DFT results

| crystal | symmetry | case | functional | remark | l = 1 component of the spin population in the atom's PAW sphere [electrons] |
|---|---|---|---|---|---|
| monoclinic zirconium oxide | P2_1/c | Os-on-Zr substitution, charge +3, spin 1/2, about C1 symmetry, nucleus: O with 1 Os at 1.94 Å and 3 Zr at 2.28 to 2.49 Å, 1.94 Å from the atom with the most spin | HSE06 hybrid DFT | - | 0.060 |
| w-aluminium nitride | - | Ca-on-Al substitution, charge +1, spin 1, about Cs symmetry, nucleus: N with 3 Al at 1.91 to 1.94 Å and 1 Ca at 2.23 Å, with the most spin, mean of 2 alike | HSE06 hybrid DFT | - | 0.493 |
| α-aluminium oxide | R-3c | pair made of a Mg-on-Al substitution and a Cu interstitial, charge +1, spin 1/2, about C1 symmetry, nucleus: O with 4 Al at 1.93 to 2.07 Å and 1 Cu at 1.95 Å, 1.95 Å from the atom with the most spin | HSE06 hybrid DFT | - | 0.065 |
| m-hafnium dioxide | - | pair made of a Lu-on-Hf substitution and a Ti-on-Hf substitution, charge +2, spin 3/2, about C1 symmetry, nucleus: O with 2 Hf at 2.12 to 2.23 Å and 1 Lu at 2.29 Å, 5.08 Å from the atom with the most spin | HSE06 hybrid DFT | - | 0.644 |
| magnesia | Fm-3m | pair made of a B-on-Mg substitution and a N-on-O substitution, charge -1, spin 1/2, about Cs symmetry, nucleus: O with 5 Mg at 1.97 to 2.08 Å, 2.4 Å from the atom with the most spin, mean of 2 alike | HSE06 hybrid DFT | this charge is never the stable one | 0.026 |
| bixbyite indium sesquioxide | - | Os-on-In substitution, charge +2, spin 3/2, on the In site with 6 O at a mean 2.18 Å, about S6 symmetry, nucleus: O with 1 Os at 1.97 Å and 3 In at 2.24 to 2.33 Å, 1.97 Å from the atom with the most spin, mean of 6 alike | HSE06 hybrid DFT | - | 0.059 |
| wurtzite GaN | P63mc | As on N's site next to Ca on Ga's site, charge +2, spin 1/2, about C1 symmetry, nucleus: N with 1 As at 1.88 Å, 2 Ga at 1.95 to 1.96 Å and 1 Ca at 2.22 Å, 1.88 Å from the atom with the most spin | HSE06 hybrid DFT | - | 0.067 |
| HfSiO4 | I41/amd | P on Si's site next to Ti on Hf's site, charge -1, spin 1, about Cs symmetry, nucleus: O with 1 Si at 1.60 Å, 1 Hf at 2.12 Å and 1 Ti at 2.13 Å, 2.13 Å from the atom with the most spin | HSE06 hybrid DFT | - | -0.001 |
| sinoite (disilicon dinitride oxide) | - | pair made of a N-on-O antisite defect and a N-on-O antisite defect, charge +1, spin 1/2, about Cs symmetry, nucleus: N with 3 Si at 1.70 to 1.73 Å, 2.75 Å from the atom with the most spin, mean of 2 alike | HSE06 hybrid DFT | - | 0.010 |
| rutile TiO2 | P42/mnm | Al on Ti's site next to F on O's site, charge +1, spin 1/2, about C1 symmetry, nucleus: O with 3 Ti at 1.93 to 1.98 Å, 2.74 Å from the atom with the most spin, mean of 2 alike | HSE06 hybrid DFT | - | 0.015 |
| α-quartz silicon dioxide | - | Hg-on-Si substitution, charge -1, spin 1/2, about C2 symmetry, nucleus: O with 2 Si at 1.60 to 1.63 Å, 4.66 Å from the atom with the most spin, mean of 2 alike | HSE06 hybrid DFT | - | 0.009 |
| hafnium zirconate | Pc | Sc-on-Hf substitution, polar orthorhombic phase, Hf and Zr in alternate (001) planes, charge 0, spin 1/2, about C1 symmetry, nucleus: O with 2 Zr at 2.11 to 2.22 Å, 1 Hf at 2.12 Å and 1 Sc at 2.32 Å, 2.77 Å from the atom with the most spin | HSE06 hybrid DFT | a lower, rearranged state exists | 0.020 |
| antiferrodistortive strontium titanium oxide | - | Cr-on-Ti substitution, charge +1, spin 1/2, about C1 symmetry, nucleus: O with 1 Cr at 1.76 Å, 1 Ti at 2.26 Å and 3 Sr at 2.60 to 2.80 Å, 1.76 Å from the atom with the most spin | HSE06 hybrid DFT | some of the distortion may be the host's own | -0.069 |
| zincite (zinc(II) oxide) | - | S-on-O substitution, charge +1, spin 1/2, about C1 symmetry, nucleus: O with 4 Zn at 1.94 to 2.00 Å, 3.27 Å from the atom with the most spin, mean of 2 alike | HSE06 hybrid DFT | this charge is never the stable one; not fully relaxed; probably depends on the cell's size; sensitive to the k-mesh | 0.075 |
| beta-gallia | C2/m | pair made of a F-on-O substitution and a Fe-on-Ga substitution, charge +1, spin 5/2, on the O site with 3 Ga at a mean 1.91 Å and the Ga site with 6 O at a mean 2.00 Å, about C1 symmetry, nucleus: O with 3 Ga at 1.89 to 2.05 Å and 1 Fe at 2.10 Å, 2.1 Å from the atom with the most spin | HSE06 hybrid DFT | - | 0.058 |
| h-BN | P63/mmc | Be on B's site next to Si on B's site, at the measured lattice, charge +1, spin 1/2, about C1 symmetry, nucleus: Be with 3 N at 1.55 to 1.58 Å, part of the defect, 1.58 Å from the atom with the most spin | HSE06 hybrid DFT | - | -0.006 |